## MgMn2P2O8F2 in P-1, #2
r²SCAN results
maximum local spin moment: 3.482 μB